First-principles data

Compound, System, Theory, Remark, O 1s XPS binding energy shift (initial-state approximation) referenced to the mean of all O sites in the defect-free film [eV], Initial-state ΔBE(O 1s) vs. the same atom without the defect [eV]
amorphous In-Ga-Zn-O (In:Ga:Zn = 2:1:2), "O atom (neighbours Zn at 1.95 Å (which has 4 O), Ga at 2.02 Å (4 O), In at 2.18 Å (5 O), Zn at 2.23 Å (4 O); 2.81 Å from the defect) at an O vacancy holding one H (charge +1; as H on metal; the missing O was bonded to 1 Ga and 3 Zn; nearest metals Zn at 2.0 Å, Zn at 2.2 Å, Ga at 2.3 Å, Zn at 2.7 Å and Zn at 3.3 Å)", DFT (r2SCAN), "not checked against measurements; a learned potential made the glass; without the cell's charged background, about 0.2 eV higher per unit of positive charge; with the core hole its sign may differ", 0.89, 0.57
amorphous In-Ga-Zn-O (In:Ga:Zn = 1:2:1), "O atom (bonded to 2 In and 1 Ga; 1.85 Å from the defect) at interstitial H (charge +1; as a hydroxyl; nearest metals Ga at 2.3 Å, Ga at 2.4 Å, In at 2.8 Å, Ga at 2.9 Å and In at 3.0 Å)", DFT (r2SCAN), "not checked against measurements; a learned potential made the glass; includes a lasting rearrangement of the glass; without the cell's charged background, about 0.2 eV higher per unit of positive charge; with the core hole its sign may differ", 0.25, 0.48
amorphous gallium-zinc oxide (2:1 Ga:Zn), "O atom (bonded to 2 Ga and 1 Zn; 2.81 Å from the defect) at an O vacancy holding one H (charge -1; as H on metal; the missing O was bonded to 2 Ga and 1 Zn; nearest metals Ga at 1.8 Å, Ga at 1.9 Å, Ga at 3.1 Å, Ga at 3.1 Å and Zn at 3.3 Å)", DFT (r2SCAN), "not checked against measurements; a learned potential made the glass; metals trap two of the electrons; without the cell's charged background, about 0.2 eV higher per unit of positive charge; with the core hole its sign may differ", -0.40, -0.08
amorphous In-Ga-Zn-O (In:Ga:Zn = 2:3:1), "O atom (bonded to 3 In and 1 Zn; 2.60 Å from the defect) at an O vacancy (charge +2; the missing O was bonded to 1 In, 2 Ga and 1 Zn; nearest metals In at 2.0 Å, Ga at 2.0 Å, Zn at 2.2 Å, Ga at 2.4 Å and Ga at 3.4 Å)", DFT (r2SCAN), "not checked against measurements; a learned potential made the glass; includes a lasting rearrangement of the glass; without the cell's charged background, about 0.2 eV higher per unit of positive charge; with the core hole its sign may differ", 0.25, -0.24
amorphous indium-zinc oxide (2:1 In:Zn), "O atom (bonded to 3 In and 1 Zn; 3.57 Å from the defect) at an O vacancy (charge 0; the missing O was bonded to 1 In and 3 Zn; nearest metals Zn at 1.9 Å, In at 2.2 Å, Zn at 2.3 Å, Zn at 2.3 Å and In at 3.3 Å)", DFT (r2SCAN), not checked against measurements; a learned potential made the glass; includes a lasting rearrangement of the glass; with the core hole its sign may differ, 0.01, -0.14
amorphous In-Ga-Zn-O (In:Ga:Zn = 2:1:3), "O atom (bonded to 1 In, 1 Ga and 1 Zn; 1.52 Å from the defect) at interstitial H (charge -1; as a hydroxyl; nearest metals Ga at 2.3 Å, Zn at 2.6 Å, Ga at 2.6 Å, In at 2.8 Å and In at 2.8 Å)", DFT (r2SCAN), "not checked against measurements; a learned potential made the glass; metals trap two of the electrons, and in HSE06 such forms are almost never as stable as charge +1; includes a lasting rearrangement of the glass; without the cell's charged background, about 0.2 eV higher per unit of positive charge; with the core hole its sign may differ", -0.10, 0.13
amorphous In-Ga-Zn-O (In:Ga:Zn = 1:3:6), "O atom (bonded to 2 Ga and 1 Zn; 2.66 Å from the defect) at an O vacancy holding two H (charge +2; as one H on metal and a hydroxyl; the missing O was bonded to 4 Zn; nearest metals Zn at 1.8 Å, Zn at 2.1 Å, Zn at 2.7 Å, Zn at 2.9 Å and Ga at 3.5 Å)", DFT (r2SCAN), "not checked against measurements; a learned potential made the glass; without the cell's charged background, about 0.2 eV higher per unit of positive charge; with the core hole its sign may differ", 0.46, 0.16
amorphous gallium-zinc oxide (1:2 Ga:Zn), "O atom (bonded to 1 Ga and 3 Zn; 3.98 Å from the defect) at interstitial H (charge -1; as a hydroxyl; nearest metals Zn at 2.2 Å, Zn at 2.4 Å, Zn at 2.4 Å, Zn at 2.4 Å and Zn at 2.7 Å)", DFT (r2SCAN), "not checked against measurements; a learned potential made the glass; metals trap two of the electrons, and in HSE06 such forms are almost never as stable as charge +1; includes a lasting rearrangement of the glass; without the cell's charged background, about 0.2 eV higher per unit of positive charge; with the core hole its sign may differ", -0.37, 0.30
amorphous In-Ga-Zn-O (In:Ga:Zn = 3:2:1), "O atom (bonded to 4 In; 3.85 Å from the defect) at interstitial H (charge +1; as a hydroxyl; nearest metals Ga at 2.4 Å, In at 2.6 Å, Ga at 2.7 Å, Ga at 3.1 Å and Ga at 3.2 Å)", DFT (r2SCAN), "not checked against measurements; a learned potential made the glass; includes a lasting rearrangement of the glass; without the cell's charged background, about 0.2 eV higher per unit of positive charge; with the core hole its sign may differ", 0.17, 0.09
amorphous indium-gallium oxide (3:1 In:Ga), "O atom (bonded to 3 In and 1 Ga; 3.03 Å from the defect) at an O vacancy (charge 0; the missing O was bonded to 4 In; nearest metals In at 1.5 Å, In at 2.2 Å, In at 2.2 Å, In at 2.5 Å and In at 3.7 Å)", DFT (r2SCAN), not checked against measurements; a learned potential made the glass; with the core hole its sign may differ, 0.43, 0.00
amorphous gallium-zinc oxide (5:1 Ga:Zn), "O atom (bonded to 3 Ga; 2.31 Å from the defect) at an O vacancy holding two H (charge 0; as two H on metals; the missing O was bonded to 3 Ga; nearest metals Ga at 1.9 Å, Ga at 2.1 Å, Ga at 2.6 Å, Ga at 3.0 Å and Ga at 3.4 Å)", DFT (r2SCAN), not checked against measurements; a learned potential made the glass; with the core hole its sign may differ, 0.06, 0.27
am-Ga2O3, "O atom (bonded to 3 Ga; 2.82 Å from the defect) at an O vacancy holding one H (charge +1; as H on metal; the missing O was bonded to 3 Ga; nearest metals Ga at 1.7 Å, Ga at 1.9 Å, Ga at 2.8 Å, Ga at 2.9 Å and Ga at 3.2 Å)", DFT (r2SCAN), "not checked against measurements; a learned potential made the glass; without the cell's charged background, about 0.2 eV higher per unit of positive charge; with the core hole its sign may differ", 0.86, 0.37
amorphous indium-zinc oxide (5:1 In:Zn), "O atom (bonded to 4 In; 2.22 Å from the defect) at interstitial H (charge -1; as H on metal; nearest metals In at 1.8 Å, In at 1.9 Å, In at 2.1 Å, Zn at 3.1 Å and In at 3.4 Å)", DFT (r2SCAN), "not checked against measurements; a learned potential made the glass; the structure isn't a minimum in HSE06; usually not the lowest form at this charge; without the cell's charged background, about 0.2 eV higher per unit of positive charge; with the core hole its sign may differ", -0.07, -0.36
amorphous In-Ga-Zn-O (In:Ga:Zn = 1:1:4), "O atom (bonded to 1 Ga and 3 Zn; to 1 Ga and 2 Zn without the defect; 2.63 Å from the defect) at interstitial H (charge -1; as H on metal; nearest metals Zn at 1.6 Å, Zn at 1.7 Å, Ga at 3.0 Å, Ga at 3.1 Å and Zn at 3.6 Å)", DFT (r2SCAN), "not checked against measurements; a learned potential made the glass; usually not the lowest form at this charge; without the cell's charged background, about 0.2 eV higher per unit of positive charge; with the core hole its sign may differ", -0.22, 0.26
amorphous In-Ga-Zn oxide (In:Ga:Zn = 1:1:2), "O atom (bonded to 1 In and 2 Zn; to 2 In and 2 Zn without the defect; 3.56 Å from the defect) at an O vacancy holding one H (charge -1; as H on metal; the missing O was bonded to 2 In and 2 Zn; nearest metals Zn at 1.7 Å, Zn at 2.0 Å, In at 2.1 Å, In at 2.1 Å and In at 3.1 Å)", DFT (r2SCAN), "not checked against measurements; a learned potential made the glass; it may ionize in a larger cell; metals trap two of the electrons, and in HSE06 such forms are almost never as stable as charge +1; without the cell's charged background, about 0.2 eV higher per unit of positive charge; with the core hole its sign may differ", -0.05, -0.39
amorphous indium-zinc oxide (1:2 In:Zn), "O atom (bonded to 3 In and 1 Zn; 3.39 Å from the defect) at an O vacancy with two H 4.1 and 4.2 Å away (charge 0; as two H on metals; the missing O was bonded to 4 In; the metals nearest to the vacant site are In at 2.3 Å, In at 2.6 Å, In at 2.6 Å, In at 2.8 Å and Zn at 3.0 Å)", DFT (r2SCAN), not checked against measurements; a learned potential made the glass; with the core hole its sign may differ, 0.39, 0.10
amorphous indium-zinc oxide (1:3 In:Zn), "O atom (bonded to 2 In and 2 Zn; 3.84 Å from the defect) at an O vacancy holding one H (charge +1; as H on metal; the missing O was bonded to 3 In and 1 Zn; nearest metals In at 2.0 Å, In at 2.3 Å, Zn at 2.6 Å, In at 2.7 Å and In at 3.6 Å)", DFT (r2SCAN), "not checked against measurements; a learned potential made the glass; without the cell's charged background, about 0.2 eV higher per unit of positive charge; with the core hole its sign may differ", 0.09, -0.08
amorphous indium-gallium oxide (1:5 In:Ga), "O atom (bonded to 1 In and 2 Ga; 3.08 Å from the defect) at an O vacancy (charge +2; the missing O was bonded to 4 Ga; nearest metals Ga at 2.1 Å, Ga at 2.3 Å, Ga at 2.4 Å, Ga at 2.7 Å and Ga at 3.1 Å)", DFT (r2SCAN), "not checked against measurements; a learned potential made the glass; includes a lasting rearrangement of the glass; without the cell's charged background, about 0.2 eV higher per unit of positive charge; with the core hole its sign may differ", -0.39, -0.04
amorphous In-Ga-Zn oxide (In:Ga:Zn = 3:1:1), "O atom (bonded to 2 In and 1 Zn; 3.91 Å from the defect) at an O vacancy with one H 3.9 Å away (charge +1; as H on metal; the missing O was bonded to 1 In and 3 Zn; the metals nearest to the vacant site are Zn at 2.0 Å, Zn at 2.1 Å, Zn at 2.4 Å, In at 2.5 Å and In at 3.0 Å)", DFT (r2SCAN), "not checked against measurements; a learned potential made the glass; without the cell's charged background, about 0.2 eV higher per unit of positive charge; with the core hole its sign may differ", -0.06, 0.06
am-In2O3, "O atom (bonded to 4 In; 2.54 Å from the defect) at an O vacancy (charge +2; the missing O was bonded to 4 In; nearest metals In at 2.2 Å, In at 2.6 Å, In at 2.7 Å, In at 2.8 Å and In at 3.6 Å)", DFT (r2SCAN), "not checked against measurements; a learned potential made the glass; includes a lasting rearrangement of the glass; without the cell's charged background, about 0.2 eV higher per unit of positive charge; with the core hole its sign may differ", 0.12, 0.10
amorphous In-Ga oxide (In:Ga = 1:1), "O atom (bonded to 3 In; 2.95 Å from the defect) at an O vacancy (charge 0; the missing O was bonded to 1 In and 2 Ga; nearest metals In at 1.3 Å, Ga at 1.6 Å, In at 3.5 Å, Ga at 3.5 Å and Ga at 3.5 Å)", DFT (r2SCAN), not checked against measurements; a learned potential made the glass; includes a lasting rearrangement of the glass; with the core hole its sign may differ, -0.37, 0.02
amorphous In-Ga-Zn-O (In:Ga:Zn = 1:4:1), "O atom (bonded to 1 In and 2 Ga; 3.38 Å from the defect) at an O vacancy (charge 0; the missing O was bonded to 2 Ga and 1 Zn; nearest metals Ga at 1.6 Å, Zn at 1.7 Å, Ga at 2.2 Å, Ga at 2.6 Å and In at 3.3 Å)", DFT (r2SCAN), not checked against measurements; a learned potential made the glass; with the core hole its sign may differ, 0.09, 0.06
a-InGaZnO4 cooled at a rate of 270 × 10¹² K/s, "O atom (bonded to 1 In and 2 Ga; 3.90 Å from the defect) at an O vacancy with one H 3.5 Å away (charge -1; as H on metal; the missing O was bonded to 1 In and 3 Zn; the metals nearest to the vacant site are In at 1.6 Å, In at 1.8 Å, Zn at 2.0 Å, Zn at 3.6 Å and In at 3.9 Å)", DFT (r2SCAN), "not checked against measurements; a learned potential made the glass; metals trap two of the electrons, and in HSE06 such forms are almost never as stable as charge +1; includes a lasting rearrangement of the glass; without the cell's charged background, about 0.2 eV higher per unit of positive charge; with the core hole its sign may differ", 0.31, 0.16
amorphous gallium-zinc oxide (1:5 Ga:Zn), "O atom (bonded to 1 Ga and 3 Zn; 3.84 Å from the defect) at interstitial H (charge +1; as a hydroxyl; nearest metals Zn at 2.4 Å, Ga at 2.5 Å, Zn at 2.6 Å, Zn at 2.6 Å and Zn at 2.8 Å)", DFT (r2SCAN), "not checked against measurements; a learned potential made the glass; includes a lasting rearrangement of the glass; without the cell's charged background, about 0.2 eV higher per unit of positive charge; with the core hole its sign may differ", -0.24, -0.12